GGA-PBEsol predicts that the (10-10) facet of hexagonal MoCo<sub>5</sub> (P-62m) (thickness t = 7.5 Å) has a density of states N(E) averaged over approximately E<sub>F</sub> ± 0.2 eV of 1.385 states/eV per atom, a spin polarization ratio near the Fermi energy of -44.13 % and a largest local spin magnetic moment μ<sub>spin</sub> of 1.483 μ_B.

GGA-PBEsol gives the (110) surface of TiSe (Pnma) (9.0 Å film) a density of states N(E) averaged over approximately E<sub>F</sub> ± 0.2 eV of 1.065 states/eV per atom.